Computed values

- SrAl2Sn2 (#139): r²SCAN interband ε2 (0.5 eV) 9.6, interband ε2 (0.75 eV) 17, interband ε2 (1 eV) 15, interband ε2 (1.25 eV) 17, interband ε2 (1.5 eV) 18, interband ε2 (2 eV) 24
- Ta5Mo3 (#123): r²SCAN (remark: metallic, and in good metals electrons carry most of the heat) electronic thermal conductivity by Wiedemann Franz at 300 K 63 W/(m K), bulk over shear modulus 3.72, longitudinal sound speed 4.60 km/s, transverse sound speed 2.05 km/s, mean sound speed 2.31 km/s, Debye temperature 268 K, minimum lattice thermal conductivity 0.73 W/(m K)
- C20H32O2Si4 (P-1): r²SCAN+rVV10 electron density of states mass 9.6 m_e, effective density of conduction states at 300 K 7.5e+20 per cm³, distance to the next conduction band 0.22 eV, hole mass 7.4 m_e, hole density of states mass 6.8 m_e, effective density of valence states at 300 K 4.5e+20 per cm³
- Lu5In3O (#140): r²SCAN bulk modulus 71 GPa
- TiNiCu (Pnma): r²SCAN interband ε2 (0.5 eV) 21, interband ε2 (0.75 eV) 20, interband ε2 (1 eV) 16, interband ε2 (1.25 eV) 17, interband ε2 (1.5 eV) 22, interband ε2 (2 eV) 21
- InGa2Te3 (#12): r²SCAN+rVV10 calculated least direct gap with spin-orbit coupling 1.21 eV
- La2CoNi (Amm2): r²SCAN states at the Fermi level per eV per atom of its element (La 5d) 0.67, states at the Fermi level per eV per atom of its element (La 4f) 0.066, states at the Fermi level per eV per atom of its element (Co 3d) 0.44, states at the Fermi level per eV per atom of its element (Ni 3d) 0.27
- ordered YHf0.5Zr0.5N2 (#10): r²SCAN formation energy -1.98 eV per atom
- RaPuCl6 (#148): r²SCAN+U energy above hull 21 meV/atom, density 4.15 g/cm³
- antiperovskite Ce3AlN (Pm-3m): r²SCAN wavelength (dip in reflectance) 420 nm, reflectance (dip in reflectance) 36 %
- ErHPo (#187): r²SCAN electron effective mass 0.36 electron masses
- Sb2Se3 (#14): r²SCAN+rVV10 calculated least direct gap 1.27 eV, calculated band gap with spin-orbit coupling 1.08 eV; vs expt.: Sb2Se3 (orthorhombic, Pnma): smallest direct gap = 1.17 eV (298 K), band gap = 1.2 eV (0 K, approximate)